DFT results

We ran r2SCAN on an unrelaxed geometry taken from a crystal on gaseous Co(C8H7F3NO2)2 (C8H7F3NO2 has SMILES Cc1nc(C=C([O-])C(F)(F)F)oc1C) (from the crystal with space group P21/c, 4 formula units per primitive cell) and found that its energy of the S = 1/2 state relative to the S = 3/2 state is 73 kJ/mol and its energy of the S = 5/2 state relative to the S = 3/2 state is 276 kJ/mol.